Computed values

compound, system, functional, d_max(Ru-O) within the adsorbate [Å], d_max(C-O) within the adsorbate [Å], r(Ru–C) within the adsorbate [Å]
Ru(acac)2(CO) adsorbed on Al/Ru-terminated RuAl(110), acac: acetylacetonate, rev-vdW-DF2, 2.28, 1.42, 2.09